DFT results

r2SCAN+rVV10 shifted to the HSE06 gap predicts that C₁₁H₁₂ClFN₂O₂ (P1̄) has a refractive index at long wavelengths of 1.74, an electronic permittivity of 3.02, a refractive index at 589 nm of 1.78, a birefringence at long wavelengths of 0.404, a birefringence at 589 nm of 0.453 and a Abbe number of 23. r2SCAN+U shifted to the HSE06 gap gives Cs₂Mg₃MoF₁₂ (C2/m) a refractive index at long wavelengths of 1.50, an electronic permittivity of 2.24, a refractive index at 589 nm of 1.51, a birefringence at long wavelengths of 0.018, a birefringence at 589 nm of 0.022 and an onset of direct absorption at 1 per μm of 4.04 eV.